Calculated properties

the gas-phase dissociative electron attachment e⁻ + TiCp2Me2 → TiCpMe2 + Cp⁻; r2SCAN-D4//ωB97X-D3(BJ) (remark: not checked against measurements); thermochemical threshold at 0 K 1.50 eV
the gas-phase dissociative electron attachment e⁻ + Mg(NHMe)2 → Mg(NHMe) + NHMe⁻; r2SCAN-D4//ωB97X-D3(BJ) (remark: not checked against measurements); thermochemical threshold at 0 K 2.62 eV
polar dissociation of an isolated InH₂(NH₂) molecule to InH₂⁺ and NH₂⁻ by electron impact; PBE0-D3(BJ)//ωB97X-D3(BJ) (remark: not checked against measurements); thermochemical threshold at 0 K 9.32 eV
reaction RhCl(CO)(g) + e⁻ → Rh(CO)(g) + Cl⁻(g); r2SCAN-D4//ωB97X-D3(BJ) (remark: not checked against measurements; a ground state's spin is unsure); thermochemical threshold at 0 K -0.04 eV
the gas-phase ion-pair formation e⁻ + AlBrI → AlBr⁺ + I⁻ + e⁻; r2SCAN-D4//ωB97X-D3(BJ) (remark: not checked against measurements); thermochemical threshold at 0 K 7.73 eV
gas-phase dissociative electron attachment e⁻ + TaCl4(dmp) → TaCl3(dmp) + Cl⁻, dmp: 3-dimethylaminopropyl; ωB97M-V//ωB97X-D3(BJ) (remark: not checked against measurements); thermochemical threshold at 0 K 0.14 eV
gas-phase dissociative electron attachment e⁻ + ZrCl(OMe) → Zr(OMe)⁻ + Cl; ωB97M-V//ωB97X-D3(BJ) (remark: not checked against measurements; a ground state's spin is unsure); thermochemical threshold at 0 K 4.75 eV
the gas-phase dissociative ionization e⁻ + MoCl3(PMe3)2 → MoCl3(PMe3) + PMe3⁺ + 2 e⁻; B2GP-PLYP-D3(BJ)//ωB97X-D3(BJ) (remark: not checked against measurements; a ground state's spin is unsure); thermochemical threshold at 0 K 9.33 eV
dissociative electron attachment to gas-phase RhH(CO)₄ producing RhH(CO)₃⁻ and CO; ωB97M-V//ωB97X-D3(BJ) (remark: not checked against measurements); thermochemical threshold at 0 K -0.33 eV
electron-induced cleavage of a free GeH(NH₂) molecule into neutral GeH, the NH₂⁺ fragment ion and 2 outgoing electrons; CCSD(T)//ωB97X-D3(BJ) (remark: not checked against measurements); thermochemical threshold at 0 K 14.89 eV
gas-phase dissociative electron attachment e⁻ + IrCp(C4H6) → IrCp⁻ + 1,3-C4H6, ligand: butadiene; r2SCAN-D4//ωB97X-D3(BJ) (remark: not checked against measurements); thermochemical threshold at 0 K 3.50 eV
the gas-phase ion-pair formation e⁻ + YOF → YO⁺ + F⁻ + e⁻; PBE0-D3(BJ)//ωB97X-D3(BJ) (remark: not checked against measurements); thermochemical threshold at 0 K 8.69 eV
the gas-phase ion-pair formation e⁻ + GeFBr → GeBr⁺ + F⁻ + e⁻; PBE0-D3(BJ)//ωB97X-D3(BJ) (remark: not checked against measurements); thermochemical threshold at 0 K 9.36 eV
gas-phase ion-pair formation e⁻ + TiCl(OMe) → TiCl⁺ + OCH3⁻ + e⁻; CCSD(T)//ωB97X-D3(BJ) (remark: not checked against measurements); thermochemical threshold at 0 K 10.57 eV
gas-phase dissociative ionization e⁻ + Al(NEtMe)2 → Al(NEtMe) + NEtMe⁺ (rearranged) + 2 e⁻; r2SCAN-D4//ωB97X-D3(BJ) (remark: not checked against measurements); thermochemical threshold at 0 K 7.40 eV
gas-phase ion-pair formation e⁻ + AlH(NEtMe) → AlH⁻ + NEtMe⁺ (rearranged) + e⁻; PBE0-D3(BJ)//ωB97X-D3(BJ) (remark: not checked against measurements); thermochemical threshold at 0 K 7.44 eV